Q: What does r²SCAN+D3(BJ)-ATM give for Al3TiRh4 (space group P4/mmm) (on the lattice of Mg3TiRh4)?
A: The density of states within about 0.2 eV of the Fermi level is 0.551 states/eV per atom.

Q: What does revTPSS give for TiVS2Se2 (space group P-3m1)?
A: The density of states within about 0.2 eV of the Fermi level is 0.357 states/eV per atom, the spin polarisation near the Fermi level is 15.59 % and the largest spin moment on one atom is 0.940 μB.

Task: estimate the hybrid DFT (HSE06) result for TaCo2 (space group Cmmm).
Answer: density of states within about 0.2 eV of the Fermi level 0.310 states/eV per atom

Q: What does hybrid DFT (HSE06) give for cubic Fe3 W1 (space group Pm3̄m) (remark: doubtful: the cell isn't fully relaxed)?
A: The density of states within about 0.2 eV of the Fermi level is 0.677 states/eV per atom, the spin polarisation near the Fermi level is 24.73 % and the largest spin moment on one atom is 3.138 μB.

Q: What does hybrid DFT (HSE06) give for L12 NbIr₃?
A: The density of states within about 0.2 eV of the Fermi level is 0.235 states/eV per atom and the mean Fermi velocity is 8.353 10⁵ m/s.

Task: estimate the optB86b-vdW result for WV2C2 (space group R-3m) (on the lattice of TiV2C2).
Answer: density of states within about 0.2 eV of the Fermi level 0.706 states/eV per atom

Q: What does DFT-PBEsol give for ScCuSi (space group P63/mmc) (-1.6% biaxial strain in the (0001) plane)?
A: The density of states within about 0.2 eV of the Fermi level is 0.471 states/eV per atom, the energy relative to the unstrained cell is 6.785 meV/atom and the mean in-plane stress, positive in tension is -4.303 GPa.

Q: What does DFT (r2SCAN) give for YHfGa6 (space group P4/mmm) (remark: doubtful)?
A: The density of states within about 0.2 eV of the Fermi level is 0.257 states/eV per atom.

Task: estimate the SCAN result for orthorhombic C1 Mo2 N3 Zr2 (space group Cmmm).
Answer: density of states within about 0.2 eV of the Fermi level 0.492 states/eV per atom

Task: estimate the hybrid DFT (HSE06) result for tetragonal Sn3 Zn1 (space group I4/mmm) (remark: doubtful: it relaxed to a cell whose proportions differ from the given one's by over 8%).
Answer: density of states within about 0.2 eV of the Fermi level 0.384 states/eV per atom and mean Fermi velocity 13.82 10⁵ m/s

Task: estimate the rSCAN result for cubic Hf1 Ir1 Rh1 Sc1 (space group F4̄3m).
Answer: density of states within about 0.2 eV of the Fermi level 0.602 states/eV per atom and mean Fermi velocity 5.286 10⁵ m/s

Task: estimate the DFT (LDA) result for eta-AuSn₄ (space group Ccce) (-0.8% biaxial strain parallel to (010)).
Answer: density of states within about 0.2 eV of the Fermi level 0.446 states/eV per atom